First-principles data

When MnFe6 (C2/m) (+3% uniaxial strain along [010]) is calculated with MACE-MPA-0 (machine-learned potential) (remark: not the ground state), the energy relative to the unstrained cell is 2.781 meV/atom and the uniaxial stress, positive in tension is 1.664 GPa. When low-temperature monoclinic BaBiO3 (P21/c) (+3% biaxial strain in the (001) plane, other dimensions held) is calculated with PET-OMAD-S (machine-learned potential), the energy relative to the unstrained cell is 22.37 meV/atom and the mean in-plane stress, positive in tension is 6.749 GPa. We ran rev-vdW-DF2 on C2N2 (Pbca) (+1% biaxial strain in the (001) plane) and found that its energy relative to the unstrained cell is -0.119 meV/atom and its mean in-plane stress, positive in tension is 0.099 GPa. We ran DFT-r2SCAN on Au3 Fe1 Ti4 (#123) (+1.5% biaxial strain in the (110) plane, other dimensions held) (remark: doubtful) and found that its energy relative to the unstrained cell is 6.931 meV/atom. We ran PET-OMat-S (machine-learned potential) on Cr4Cu2CN (Pmm2) (+0.75% uniaxial strain along [001]) and found that its energy relative to the unstrained cell is 0.319 meV/atom and its uniaxial stress, positive in tension is 1.312 GPa. We ran SevenNet-0+D3(BJ) (machine-learned potential) on ordered In0.5Ga0.5N (#160) (+3.6% shear strain between [11-20] and [1-100]) and found that its energy relative to the unstrained cell is 3.871 meV/atom and its shear stress is 2.531 GPa. When α-Mg2C3 (+2% biaxial strain in the (001) plane, other dimensions held) is calculated with DFT-PBEsol, the energy relative to the unstrained cell is 7.326 meV/atom and the mean in-plane stress, positive in tension is 4.614 GPa. We ran SevenNet-l3i5 (machine-learned potential) on Au3 Cu1 (#59) (-0.8% biaxial strain in the (001) plane) and found that its energy relative to the unstrained cell is 0.770 meV/atom and its mean in-plane stress, positive in tension is -0.939 GPa. When Mg1 Pb3 S3 Se1 (#160) (+1.5% biaxial strain in the (0001) plane) is calculated with BLYP, the energy relative to the unstrained cell is 3.043 meV/atom and the mean in-plane stress, positive in tension is 1.163 GPa. When Hf4 S4 Se6 Sn1 (#156) (+2% uniaxial strain along [1-100]) is calculated with rev-vdW-DF2, the energy relative to the unstrained cell is 3.347 meV/atom and the uniaxial stress, positive in tension is 2.277 GPa. When Zr8V (I4/mmm) (+1.5% biaxial strain in the (001) plane) is calculated with PET-OMat-S (machine-learned potential), the energy relative to the unstrained cell is 2.373 meV/atom and the mean in-plane stress, positive in tension is 1.268 GPa. We ran SevenNet-0 (machine-learned potential) on D022 VPt3 (I4/mmm) (-1.2% biaxial strain in the (001) plane) and found that its energy relative to the unstrained cell is 3.011 meV/atom and its mean in-plane stress, positive in tension is -2.726 GPa. We ran MACE-MPA-0 (machine-learned potential) on Bi1 Sc1 Zr1 (#139) (-3% biaxial strain in the (110) plane) and found that its energy relative to the unstrained cell is 24.90 meV/atom and its mean in-plane stress, positive in tension is -5.878 GPa. When Li2CaZrAs4 (P4mm) (+1.5% biaxial strain in the (110) plane, other dimensions held) is calculated with MACE-MPA-0 (machine-learned potential), the energy relative to the unstrained cell is 3.512 meV/atom and the mean in-plane stress, positive in tension is 1.863 GPa. We ran DFT-HSE06 on ordered MnAl1.5Ga1.5 (#21) (-1.2% biaxial strain in the (001) plane) (remark: doubtful) and found that its energy relative to the unstrained cell is 2.137 meV/atom and its mean in-plane stress, positive in tension is -1.692 GPa. We ran DFT-PBEsol on Ag6 Ge2 O7 (#4) (-1% uniaxial strain along [001]) and found that its energy relative to the unstrained cell is 0.090 meV/atom and its uniaxial stress, positive in tension is -0.233 GPa. We ran rigid-ion Morse (force field) on O3 Sn1 Sr1 (#74) (+2% biaxial strain in the (100) plane, other dimensions held) and found that its energy relative to the unstrained cell is 11.31 meV/atom and its mean in-plane stress, positive in tension is 6.429 GPa. We ran SevenNet-l3i5 (machine-learned potential) on As4 Cu2 Sr3 Zn2 (#164) (+2.4% biaxial strain in the (0001) plane) and found that its energy relative to the unstrained cell is 9.469 meV/atom and its mean in-plane stress, positive in tension is 2.673 GPa. We ran MACE-MPA-0 (machine-learned potential) on Se1 Zr3 (#63) (+1.5% uniaxial strain along [010]) and found that its energy relative to the unstrained cell is 1.785 meV/atom and its uniaxial stress, positive in tension is 1.809 GPa. When MgAu5Ag2 (I4/mmm) (+1.5% biaxial strain in the (100) plane) is calculated with EAM (force field), the energy relative to the unstrained cell is 1.490 meV/atom and the mean in-plane stress, positive in tension is 0.855 GPa. When Cd1 Hg3 S2 Te3 Zn1 (#6) (+1% biaxial strain in the (001) plane, other dimensions held) is calculated with Stillinger-Weber (force field), the energy relative to the unstrained cell is 2.019 meV/atom and the mean in-plane stress, positive in tension is 1.111 GPa. When tetragonal PdS (+2.4% uniaxial strain along [100], other dimensions held) is calculated with DFT-r2SCAN, the energy relative to the unstrained cell is 5.330 meV/atom and the uniaxial stress, positive in tension is 4.105 GPa. When a two-dimensional (2D) nanosheet of F1 I1 Pb1 (+1% uniaxial strain in its plane, at right angles to a shortest lattice vector) is calculated with SevenNet-0 (machine-learned potential), the energy relative to the unstrained cell is 0.334 meV/atom and the uniaxial stress, positive in tension is 0.357 N/m. We ran PET-OMat-S (machine-learned potential) on Fe2 Hf1 Pd9 (#123) (+2% biaxial strain in the (110) plane, other dimensions held) and found that its energy relative to the unstrained cell is 13.72 meV/atom and its mean in-plane stress, positive in tension is 6.844 GPa.